Calculated properties

Task: estimate the DFT (r2SCAN) result for La3Ga5ZrO14 in P321, trigonal.
Answer: strongest Raman line 411 cm-1, strongest Raman line percent of area 13, strongest Raman line efficiency 42 ×10⁻⁹ per cm per sr, total Raman efficiency 330 ×10⁻⁹ per cm per sr and mean electronic permittivity 3.86

Q: What does r2SCAN+rVV10 and r2SCAN give for Ba3SnS4 in Pmm2, orthorhombic?
A: The strongest Raman line is 138 cm-1, the strongest Raman line percent of area is 38, the strongest Raman line efficiency is 2900 ×10⁻⁹ per cm per sr, the total Raman efficiency is 7700 ×10⁻⁹ per cm per sr and the mean electronic permittivity is 6.11.